DFT results

formula	space group	system	theory	remark	result
CdSn2O3	C2/m	-	DFT (r2SCAN)	-	a-axis lattice constant 9.959 angstrom; cell parameter along the b axis 5.489 angstrom; lattice parameter c 8.512 angstrom; density 6.209 g/cm³; mean NN distance 2.159 angstrom; cell angle beta (conventional cell) 113.8 degrees
trisilver phosphide (Ag3P)	Pmm2	-	DFT (r2SCAN)	doubtful	mean Fermi velocity ⟨v_F⟩ 8.039 10⁵ m/s
Nb3Mo2CN4	Amm2	-0.75% biaxial strain in the (001) plane	WC	-	calculated energy band gap 0.00 eV
InGaNSb	R3m	-	PET-OMat-S (machine-learned potential)	-	mean atomic volume 22.4 Å^3/atom